| formula | system | functional | remark | minimum Nb–N distance [Å] | change in bond vectors far from the dopant atoms (mean) [Å] |
|---|---|---|---|---|---|
| free-standing (001) slab of polar orthorhombic (Pca21) ZrO2 with 6 cation layers | polar axis c, 1×2 cell, with 2 × (OH⁻ added on the positive face and H⁺ added on the negative face), doped with 1 Nb for Zr and 1 N for O per 53 Å² cell, dopants in the outermost cation layer at the polarization's positive face | r2SCAN+rVV10 | not checked against measurements; includes a lasting rearrangement of the host | 2.15 | 0.02 |